DFT results

Within PBE+D3(BJ), Al₃GaO₆ (No. 8) (remark: doubtful: it includes the strain energy of another functional's geometry) is found to have a mixing enthalpy with respect to C2/m Ga₂O₃ and C2/m Al₂O₃ of 8.135 meV per atom.